Calculated properties

Within HSE06, WCr10 in C2/m (+0.5% biaxial strain in the (010) plane) is found to have a calculated bandgap energy of 0.00 eV.
Ti2CoSb in P2_1/m (on the lattice of Zr2CoSb) was studied in r2SCAN, where its calculated bandgap energy equals 0.00 eV.
Zn2SnSe4 in I-42m was studied in ωB97X, where its calculated bandgap energy equals 6.28 eV.
Within r2SCAN, Nb2TiTaC4 in P3m1 is found to have a calculated bandgap energy of 0.00 eV.
Fe6GaGe in P-6m2 (-2% biaxial strain in the (0001) plane) was studied in PET-OMat-S (machine-learned potential), where its volume equals 11.7 Å^3/atom.
Within r2SCAN, Ti8Ge in I4/mmm (-1% uniaxial strain along [110]) is found to have a volume of 16.7 Å^3/atom.
LiNbO3-type ZnTiO3 (+1.2% uniaxial strain along [0001]) was studied in HSE06+BSE, where its binding energy E_bind of the lowest momentum-direct exciton equals 0.486 eV, its spectral position of the lowest-energy bright exciton equals 4.215 eV and its RI at 589 nm (incl. excitons) equals 2.429.
Within r2SCAN+D3(BJ), C18H10F3NO6S4 in P-1 is found to have a calculated bandgap energy of 1.10 eV.